First-principles data

We ran r²SCAN on the Σ37 (610)[001] symmetric tilt grain boundary in bcc Mo and found that its shortest Mo-Mo contact is 2.54 Å.